Simulation summary

r²SCAN+rVV10 gives K11Bi5O12 (P1, #1) a highest Bi-209 NQR transition frequency of 336.4 MHz.